[PET-OMat, by classical dynamics] Zr₃Fe₄Si₄ (#71), element: Fe, temperature: 1400, vacancies: 2 (remark: an upper limit): base-10 logarithm of the iron tracer diffusivity D* (or its upper bound) at 1400 K and 2% vacancies on the Fe sublattice, by MD using a universal MLIP = -8.06 cm²/s